## Nb4N3 [I4/mmm], dissolved Os, rich limits set by the pure elements or spontaneous vacancies, ignoring other compounds
RPBE on r2SCAN geometries results
remark: not checked against measurements
activation energy for interstitial diffusion at equilibrium under Nb-rich conditions, referenced to the most stable site: 5.87 eV
activation energy for interstitial diffusion at equilibrium under N-rich conditions, referenced to the most stable site: 7.24 eV

## ruthenium monosilicide [Pm-3m], dissolved Au, chemical-potential range limited by precipitation of the pure elements or by vacancies forming spontaneously, without other compounds as competing phases
optB86b-vdW on r2SCAN geometries results
remark: not checked against measurements; this route is in doubt
activation energy for interstitial diffusion at equilibrium under Ru-rich conditions, referenced to the most stable site: 7.03 eV
activation energy for interstitial diffusion at equilibrium under Si-rich conditions, referenced to the most stable site: 6.70 eV

## molybdenum monocarbide [P-6m2], dissolved Be, chemical-potential range limited by precipitation of the pure elements or by vacancies forming spontaneously, without other compounds as competing phases
optB86b-vdW on r2SCAN geometries results
remark: not checked against measurements
activation energy for interstitial diffusion at equilibrium under Mo-rich conditions, referenced to the most stable site: 4.39 eV
activation energy for interstitial diffusion at equilibrium under C-rich conditions, referenced to the most stable site: 4.39 eV

## zirconium monocarbide [Fm-3m], dissolved Fe, chemical-potential range limited by precipitation of the pure elements or by vacancies forming spontaneously, without other compounds as competing phases
DFT (r2SCAN) results
remark: not checked against measurements
activation energy for interstitial diffusion at equilibrium under Zr-rich conditions, referenced to the most stable site: 2.40 eV
activation energy for interstitial diffusion at equilibrium under C-rich conditions, referenced to the most stable site: 3.51 eV